atomic oxygen on an Ir monolayer on Os/Ir(111) at a strain of +4% by r²SCAN (our DFT code, free layers: 3, k points: 12, layers: 7) → O adatom adsorption energy (1/4 ML) -1.78 eV, differential Ead of O (θ from 1/4 to 1/2 ML) -1.36 eV
a Σ27(115) grain boundary in Cu with S for its roomy atom, in a 2-fold cell by r²SCAN (our DFT code, on a learned potential's structure, mesh ang: 45) → E_seg per defect -0.65 eV, specific grain-boundary energy 0.49 J/m²
S for Si in plane 1 (site 1, with 2 Ti and 5 Si as neighbours) at a contact of amorphous Ti0.62Si0.38 on Si, sample 2 by HSE06+SOC → segregation energy relative to the bulk -1.59 eV, change in electron Schottky barrier height 0.016 eV
B_Si defect coordinated to 3 Co and 2 Si at site 3 in plane 1 of Si/a-Co0.50Si0.50 junction sample 4 by r²SCAN (our DFT code, on VASP's structure, k points: 4) → segregation energy relative to the bulk 0.22 eV, change in electron Schottky barrier height 0.110 eV
Si hopping along Si⁰-Si¹⁺-O at a Si(110)/SiO2 interface, model B (entry 30: Si-Si 2.34 Å, Si-O-Si 133°) by HSE06 (CP2K, on relaxed structures) → formation energy referenced to the atom in crystalline Si 3.57 eV
AlH + ClH2Si–Cl insertion reaction by ωB97M-V (Psi4, def2-TZVPD) → insertion barrier height 27.59 kJ/mol
oxygen on Ir(111) at -1.4% strain by RPA (VASP, free layers: 2, layers: 4) → O adatom adsorption energy (1/4 ML) -1.53 eV
oxygen on Sc(0001) at +3% strain by RPA (GPAW, cutoff ev: 380, k points: 12) → O adatom adsorption energy (1/4 ML) -6.67 eV, differential Ead of O (θ from 1/4 to 1/2 ML) -6.67 eV